DFT results

Calculations on the Ca-Nb pair (Ca_Hf–Nb_Hf) in monoclinic HfO₂ (charge -2, spin 1/2, about C1 symmetry, nucleus: O with 1 Hf at 1.98 Å, 1 Nb at 1.99 Å and 1 Ca at 2.33 Å, 1.99 Å from the atom with the most spin) with r²SCAN on HSE06 geometries (remark: the sign means little, as η is near 1) yield an oxygen-17 quadrupole coupling constant (QCC) of 1.87 MHz.
Calculations on an interstitial Ir atom (Irᵢ) in α-Al₂O₃ in R-3c (charge +2, spin 1/2, about Ci symmetry, nucleus: O with 4 Al at 1.85 to 1.99 Å, 4.68 Å from the atom with the most spin, mean of 2 alike) with r²SCAN on HSE06 geometries yield an oxygen-17 quadrupole coupling constant (QCC) of 2.19 MHz and a Voronoi spin population of the atom of 0.006 electrons.
Calculations on the F-Ga pair (F_O–Ga_Zr) in monoclinic ZrO₂ in P2₁/c (charge -1, spin 1/2, on the O site with 3 Zr at a mean 2.09 Å, about C1 symmetry, nucleus: O with 1 Ga at 2.04 Å and 3 Zr at 2.13 to 2.25 Å, 2.04 Å from the atom with the most spin) with r²SCAN on HSE06 geometries (remark: this charge is never the stable one) yield an oxygen-17 quadrupole coupling constant (QCC) of -2.18 MHz and a Voronoi spin population of the atom of 0.034 electrons.